crystal  symmetry  system  functional  remark  result
Ru2Al3  I4/mmm  off-center F on Al's site, the 2a Al site  LAK + defect scattering theory  not checked against measurements  Δρ0,avg/c in the dilute limit 66.2 μΩ cm per at.%
TiSi2 (titanium disilicide)  Fddd  Ir replacing Si, a < b < c  r2SCAN + defect scattering theory  not checked against measurements  Δρ0,avg/c in the dilute limit 36.8 μΩ cm per at.%; dilute-limit defect resistivity per at.% for current along a 32.5 μΩ cm per at.%; residual resistivity increase per at.% of defects along [010], dilute limit 35.4 μΩ cm per at.%; dilute-limit defect resistivity per at.% for current along c 42.5 μΩ cm per at.%